{"compound": "EuAtBr", "space_group": "Pnma", "method": "r²SCAN+rVV10", "mean energy of the filled bromine 4p states measured from the valence band edge [eV]": -4.52}
{"compound": "Rb2PuF7", "space_group": "C2/c", "method": "r²SCAN+U", "mean Bader basin volume V_Bader of Rb [Å3]": 25.0, "mean Bader basin volume V_Bader of Pu [Å3]": 13.1, "mean Bader basin volume V_Bader of F [Å3]": 14.1}